DFT results

GGA-PBEsol gives Zn₂BeMgS₄ (space group R3m) (remark: without LO-TO splitting) a maximum zone-center phonon frequency (no LO-TO splitting) of 598 cm^-1. GAM predicts that Ga₂ZnAgLa (space group F222) has an atomic volume of 21.4 Å^3/atom. r²SCAN gives YNiIn (space group P-62m) a ρ_calc of 7.258 g cm⁻³, a mean nearest-neighbor separation of 2.787 Å, a lattice parameter a of 7.431 Å, a c-axis length of 3.766 Å and an average first-shell bond length around the Ni site of 2.836 Å. As measured, it has a = 7.486, c = 3.784 Å (Fe2P type). HISS predicts that PbSn₃Si₂ (space group Imm2) (using the Sn₃GeSi₂ cell parameters) has a calculated Eg of 0.55 eV. GGA-PBEsol gives Rb₄SiCN₄ (space group C2/m) (remark: doubtful) an average high-frequency dielectric constant of 3.168 and a directionally averaged long-wavelength refractive index of 1.780. GGA-PBEsol gives AlSc₆YN₈ (space group Cmmm) an atomic volume of 11.2 Å^3/atom. GGA-PBEsol predicts that RuTiK₂C₆ (space group Fm-3m) has an atomic volume of 13.5 Å^3/atom. vdW-DF2 gives Zn₂CuAg (space group Pmmn) an atomic volume of 16.8 Å^3/atom. HSE gives RuNb₃ (space group Fm-3m) an E_f of -0.29 eV per atom. r2SCAN+rVV10 predicts that Ag2RuBr6 (space group R-3) has an atomic volume of 26.0 Å^3/atom. GGA-PBEsol gives NbCa₂O₃ (space group C2/m) (remark: doubtful: a missing or small moment may come from starting with too little spin, or none) a density of electronic states g(E) within roughly 0.4 eV on either side of the Fermi level of 0.251 states/eV per atom. r2SCAN+rVV10 gives Nb4Rh4SbAs3 (space group P-43m) a density of electronic states g(E) within roughly 0.4 eV on either side of the Fermi level of 0.909 states/eV per atom.